Simulation summary

[HSE] AuCo₄Ta [F4̄3m], collinear AFM, moments changing sign from one (001) plane to the next: mean density of states in a window of roughly ±0.2 eV centred on E_F = 0.400 states/eV per atom, spin polarization near the Fermi level = 4.18 %, largest local magnetic moment (spin contribution) = 1.575 Bohr magnetons
[GGA-PBEsol] Al₃Ni₃Ru₂Si₂ [Amm2], biaxially strained by +1% in the (001) plane: mean density of states in a window of roughly ±0.2 eV centred on E_F = 0.315 states/eV per atom, strain energy E_s = 2.850 meV per atom, half-trace of the in-plane stress tensor (compression negative) = 3.783 GPa
[SCAN] Bi₃Sn₃Pd [I4mm]: mean density of states in a window of roughly ±0.2 eV centred on E_F = 0.530 states/eV per atom
[r²SCAN] Mn2Au4Zn3 [C2/m]: mean density of states in a window of roughly ±0.2 eV centred on E_F = 0.361 states/eV per atom, spin polarization near the Fermi level = -24.62 %, largest local magnetic moment (spin contribution) = 4.258 Bohr magnetons
[rev-vdW-DF2] ZrTi₂Se₅Te [P3m1]: mean density of states in a window of roughly ±0.2 eV centred on E_F = 0.310 states/eV per atom
[r²SCAN] Rh₇Ge [Pmm2]: mean density of states in a window of roughly ±0.2 eV centred on E_F = 1.217 states/eV per atom
[MGGAC] Ir₃PuB₂ [P6/mmm], biaxially strained by +1.6% in the (0001) plane: mean density of states in a window of roughly ±0.2 eV centred on E_F = 0.294 states/eV per atom, spin polarization near the Fermi level = 60.03 %, largest local magnetic moment (spin contribution) = 5.310 Bohr magnetons
[PBEsol+SOC] Sr2CoPd3Ge4 [P-4m2]: mean density of states in a window of roughly ±0.2 eV centred on E_F = 0.535 states/eV per atom, largest local magnetic moment (spin contribution) = 0.847 Bohr magnetons, largest absolute orbital contribution to an atom's magnetic moment = 0.062 Bohr magnetons
[revTPSS] GaAg₂Ca₃ [P4/mmm]: mean density of states in a window of roughly ±0.2 eV centred on E_F = 0.609 states/eV per atom
[r²SCAN] Co₃RhC [Pm3̄m], cell parameters taken from RhCo₃N: mean density of states in a window of roughly ±0.2 eV centred on E_F = 0.823 states/eV per atom, spin polarization near the Fermi level = -68.99 %, largest local magnetic moment (spin contribution) = 1.818 Bohr magnetons
[GGA-PBEsol] FeRhP₂ [P2₁/m]: mean density of states in a window of roughly ±0.2 eV centred on E_F = 0.248 states/eV per atom
[DFT-LDA] Re2WS4Te2 [P3m1]: mean density of states in a window of roughly ±0.2 eV centred on E_F = 0.455 states/eV per atom